formula & functional & remark & mean density of states in a window of roughly ±0.2 eV centred on E$_{F}$ [states/eV per atom] \\
\hline
TiP-type ZrP & PBEsol & doubtful: the average over energy may be far from the value at the Fermi level itself, and can even change the other way & 0.277 \\